{"compound": "low-density amorphous InGaZnO4 (5.53 g/cm³)", "system": "O atom (bonded to 1 Ga and 3 Zn; 3.10 Å from the defect) at interstitial H (charge -1; as a hydroxyl; nearest metals Zn at 2.3 Å, Zn at 2.4 Å, Ga at 3.0 Å, In at 3.0 Å and Zn at 3.0 Å)", "method": "LAK on r2SCAN geometries", "remark": "such values missed their lab check; a learned potential made the glass; metals trap two of the electrons, and in HSE06 such forms are almost never as stable as charge +1; includes a lasting rearrangement of the glass", "nuclear quadrupole coupling constant C_Q of ¹⁷O [MHz]": 2.88}